DFT results

[RPBE on rescaled rev-vdW-DF2 geometries] subsurface O migration toward the (10-11) surface of Ru, O_sub → O_ads at 1.5 atoms nm⁻², minimum-energy sites, subsurface site taken within the first 2.15 Å (remark: the same calculation in rev-vdW-DF2 missed its lab check): zero-point-exclusive overall barrier height = 0.05 eV
[PBEsol ΔSCF on r2SCAN+rVV10 geometries] clean anatase TiO₂(101), F atom (bonded to Mo; F-Mo 1.83 Å; one of 2 alike) of intact adsorbed MoF6, adsorbate coverage of 0.86 per nm² (remark: not checked against measurements; at best metastable, as a reacted form is lower): F 1s binding energy shift relative to F bonded to Mo in gas-phase MoF₆ = -2.45 eV
[r2SCAN meta-GGA] amorphous GaZnO_x (Ga/Zn = 1/1), Ga atom (bonded to 4 O; to 5 O without the defect; 2.21 Å from the defect) at an O vacancy (charge 0; the missing O was bonded to 1 Ga and 3 Zn; nearest metals Zn at 1.4 Å, Zn at 1.8 Å, Zn at 2.1 Å, Ga at 2.2 Å and Ga at 3.5 Å) (remark: such values missed their lab check; a learned potential made the glass): ⁷¹Ga quadrupole coupling constant (C_Q) = 30.3 MHz, quadrupolar asymmetry parameter ηQ = 0.14
[ωB97M-V//ωB97X-D3(BJ)] the gas-phase dissociative ionization e⁻ + Sc(allyl)3 → Sc(allyl)2⁺ + allyl + 2 e⁻ (remark: not checked against measurements): 0 K thermochemical threshold energy = 8.23 eV
[r2SCAN meta-GGA] elemental tantalum (P4₂/mnm), interstitial Cr (Crᵢ) diffusion (remark: not checked against measurements): highest saddle-point energy along the Cr diffusion path relative to bulk Cr = 4.01 eV
[r2SCAN+rVV10] amorphous InGaZnO4 with 6.9 OH per nm², band of the Si-H stretch of SiH2 bonded to two O (the higher in wavenumber of 2 such; one mode per cell) at the reacting site after the step O-H* + O-SiH2(NHtBu)* → (O)2SiH2* + tBuNH2 (earlier: SiH2(NHtBu)2 binds at O-H and loses NHtBu as tBuNH2), 1.2 nm² cell (remark: such values missed their lab check in r2SCAN+rVV10; one small patch, and a learned potential made the glass; the product may have lower forms): harmonic vibrational frequency = 2213 cm-1, fundamental frequency in the Morse oscillator model = 2135 cm-1, harmonic wavenumber ν̃ of the deuterated analogue (D instead of H) = 1591 cm-1
[r2SCAN-D4//ωB97X-D3(BJ)] an intermediate of the gas-phase ligand exchange RhF6 + SiCl4 → RhClF5 + SiCl3F, quartet, whose only reacting bonds are the old Rh-F and the new Si-F (remark: not checked against measurements): enthalpy change from the free reactants at 298 K = 3.2 kJ/mol
[r2SCAN meta-GGA] amorphous GaZnO_x (Ga/Zn = 1/5), Zn atom (bonded to 4 O; 2.46 Å from the defect) at an O vacancy holding two H (charge +2; as one H on metal and a hydroxyl; the missing O was bonded to 1 Ga and 3 Zn; nearest metals Ga at 1.7 Å, Zn at 2.1 Å, Zn at 2.1 Å, Zn at 2.3 Å and Zn at 3.4 Å) (remark: such values missed their lab check; a learned potential made the glass): ⁶⁷Zn quadrupole coupling constant (C_Q) = -23.7 MHz, quadrupolar asymmetry parameter ηQ = 0.29
[r2SCAN+rVV10//rev-vdW-DF2] reaction Ni(CH2CHCH2)(Cp)* → Ni(CH2CHCH2)* + (Cp)* on Si-terminated NiSi2(111) precovered with 2.6 N(CH3)2 per nm², slab cell with a surface area of 1.15 nm² (remark: the same calculation in rev-vdW-DF2 missed its lab check on clean surfaces' barriers): forward activation barrier from the adsorbed reactant = 0.67 eV, transition-state level on the energy profile, with the gas-phase reactant as zero = -0.78 eV
[rev-vdW-DF2 on r2SCAN+rVV10 geometries] a-SiC:H with 42 at.% H (modeled as Si₄₀C₄₄H₆₀), reaction Si-H + H2S → Si-SH + H2 of one molecule with one Si-H bond, one representative 1.49 Å bond, attacked Si coordinated by 2 H and 2 C, leaving H by 1 Si (remark: barely checked against measurements; the glass is a bond-switching model; probably about 0.2 eV too low, to judge by coupled cluster on molecules): transition-state energy relative to the gas-phase molecule and pristine glass = 2.32 eV, transition-state energy above the molecule's lowest state beside the bond = 1.99 eV
[r2SCAN+rVV10 on rescaled rev-vdW-DF2 geometries] S at a subsurface interstitial site of Mo(111), S areal density 1.9 nm⁻², energetically preferred site between 2.15 and 4.3 Å deep (remark: the same calculation in rev-vdW-DF2 missed its lab check on pure metals; metastable, as a structure with a displaced host atom lies over 1 eV lower): energy of absorption of sulfur with respect to gaseous H₂S minus H₂ (negative when exothermic) = 3.43 eV, relative energy (on-surface sulfur taken as zero) = 6.30 eV
[r2SCAN meta-GGA] amorphous In-Zn oxide (In:Zn = 1:5), O atom (bonded to 1 In and 3 Zn; 2.85 Å from the defect) at an O vacancy holding two H (charge 0; as two H on metals; the missing O was bonded to 2 In and 2 Zn; nearest metals Zn at 2.1 Å, Zn at 2.1 Å, In at 2.2 Å, In at 2.8 Å and Zn at 3.2 Å) (remark: such values missed their lab check; a learned potential made the glass): nuclear quadrupole coupling constant C_Q of ¹⁷O = -2.12 MHz, quadrupolar asymmetry parameter ηQ = 0.53